Calculated properties

[rev-vdW-DF2] Ta2Si3C4Ge (P3m1): formation energy = 0.01 eV/atom
[r2SCAN] elemental gallium (I-43d), +0.5% biaxial strain parallel to (111): calculated E_gap = 0.00 eV [measured: unstrained Ga (phase not stated): band gap 0 eV (a metal, no gap)]
[PBE] hexagonal lanthanum oxysulphide: calculated E_g (direct) = 3.272 eV
[PET-OMat-S (machine-learned potential)] CdZn2S3 (I-4m2): atomic volume = 22.0 A^3/atom
[PBE] CrMn3O8 (C2/m), +1.6% uniaxial strain along [001]: electronic density of states near the Fermi level (within about 0.4 eV) = 0.293 states/eV per atom, spin polarization near the Fermi level = -45.29 %, maximum spin magnetic moment on a single atom = 2.532 μ_B, strain energy = 0.712 meV/atom, tension-positive uniaxial stress = 1.741 GPa
[PET-OMat-S (machine-learned potential)] YBaCuCrO5 (P4mm): elastic tensor component C44 = 41.42 GPa
[PBEsol] In2PAs (R3m): atomic volume = 27.3 A^3/atom
[MACE-MPA-0+D3(BJ) (machine-learned potential)] HfSnSe4 (P-3m1), (0001) in-plane biaxial strain of +1.6%, no out-of-plane cell relaxation: strain energy = 4.982 meV/atom, mean in-plane normal stress in the tension-positive convention = 1.904 GPa
[rev-vdW-DF2] CoSnH3 (Cmcm): formation energy = 0.20 eV/atom
[LDA] Hf4SO7 (P1), +2% strain along [010], no Poisson relaxation: average electron effective mass = 1.63 mₑ
[r2SCAN] boron nitride (P-6m2): average electron effective mass = 0.79 mₑ
[SevenNet-l3i5 (machine-learned potential)] InSbTe3 (Cc): atomic volume = 38.6 A^3/atom
[PET-OMAD-S (machine-learned potential)] In3GaN3As (P3m1): formation energy = 0.06 eV/atom
[HSE06@PBE] CSi2N4 (P21/m), +2% axial strain in the [010] direction: calculated E_g (direct) = 3.616 eV
[PBE+D3(BJ)] Se5Te (C2): formation energy = -0.01 eV/atom
[PET-MAD-S 1.6+D3(BJ) (machine-learned potential)] hexagonal lanthanum(III) oxide (P-3m1), -1% biaxial strain parallel to (0001): strain energy = 2.314 meV/atom, mean in-plane normal stress in the tension-positive convention = -2.381 GPa
[PBEsol] Ag3Cu3Al2 (R-3m): formation energy = -0.07 eV/atom
[PBEsol] GaS, sheet, +1.6% uniaxial strain along a shortest lattice vector: mean NN distance = 2.329 Å, thickness t measured between outermost atomic centres = 4.585 Å, minimum distance from Ga to its nearest neighbors = 2.329 Å, distance from Ga to its farthest first-shell neighbor = 2.433 Å, resulting in-plane strain in the transverse direction = -0.423 %
[SevenNet-l3i5 (machine-learned potential)] PbSrHf2O6 (P-6m2): lowest zone-center optical phonon frequency (negative if imaginary) = -175.6 cm^-1
[EAM (force field)] TaW4 (C2/m), +1.2% biaxial strain parallel to (001): strain energy = 7.283 meV/atom, mean in-plane normal stress in the tension-positive convention = 5.932 GPa
[PBEsol] Co2NiSi6 (P-3m1): atomic volume = 12.7 A^3/atom
[PBE] Nb2ZrTi2N5 (Cm): mass density = 6.919 g cm⁻³, mean NN distance = 2.133 Å, lattice parameter a = 9.779 Å, cell length b = 4.401 Å, c lattice constant = 6.946 Å, conventional unit cell angle β = 134.7 degrees
[LDA] MgSnS2 (P4mm) (remark: doubtful; without LO-TO splitting): top zone-centre optical mode = 369 cm^-1
[PBEsol] tungsten digermanide (P6222): atomic volume = 14.9 A^3/atom
[PBE+D3(BJ)] Pt3SSe3Te2 (P3m1): formation energy = -0.35 eV/atom
[HSE06@PBE] B1 lithium chloride, +1% biaxial strain parallel to (001): calculated E_g (direct) = 7.708 eV [measured: unstrained LiCl (NaCl structure, Fm-3m): band gap 9.4 eV]
[PBE] Pt3IrAl4 (R3), -1% axial strain in the [0001] direction: atomic volume = 14.7 A^3/atom
[PBE] Rb5Au3 (P3m1): calculated E_gap = 0.00 eV
[PBEsol] Sr2MgOsO6 (Fm-3m): lattice parameter a = 7.864 Å, mass density = 6.633 g cm⁻³, mean NN distance = 2.100 Å
[PBEsol] Sn2Ge2S4TeSe3, ultrathin sheet, biaxial strain ε_∥ = -0.8% (remark: doubtful): work function φ = 5.51 eV
[PBE] Ir2Cu3Al3 (P-6m2), under an applied pressure of 4 GPa: ΔV/V = -2.452 %
[PBEsol] Sr2NbTiO6 (I4/m): mass density = 5.549 g cm⁻³, mean NN distance = 2.108 Å, lattice parameter a = 5.573 Å, c lattice constant = 7.941 Å, mean distance d_avg of the 6 nearest atoms from the Nb site = 1.997 Å